Computed values

1. bare RuAl(110), surface Ru atom (bonded to 6 Al and 4 Ru, and to Mo of the adsorbate; level with the adsorbate-free surface's top heavy atom) beside reacted MoOCl4 (split into Cl3MoO (on Al and Ru) and Cl (on Al and Ru)), coverage 1.00 per nm²: r2SCAN+rVV10 (remark: other products may be lower) d_min(Ru–Al) 2.53 Å, largest bonded Ru–Al distance 2.77 Å, Ru-Ru bond length (min) 2.69 Å, max. Ru-Ru bond distance 3.04 Å, ruthenium–molybdenum bond distance to the adsorbate 2.30 Å